Simulation summary

zinc-blende GaAs (space group F-43m), Ga on As's site, charge +1, spin 3/2, about Td symmetry
functional: r2SCAN on HSE06 geometries
remark: the ground state is unsure
summed spin population Σρ(As): 1.19 electrons
summed spin population Σρ(Ga): 1.81 electrons